* hydroxylated α-Al2O3(0001) termination with 15.3 μ-OH/nm², F atom (bonded to 2 Al of the surface) of reacted PF5 (split into F4HOP (with OH from the slab, with no bond to the surface) and F (on Al)), at a coverage of 0.73/nm²: r²SCAN+rVV10 (remark: other products may be lower) distance from F to the nearest surface Al atom 1.79 Å, largest F(adsorbate)–Al(surface) bond distance 1.91 Å, height z (z = 0 at the top heavy atom of the adsorbate-free surface) -0.1 Å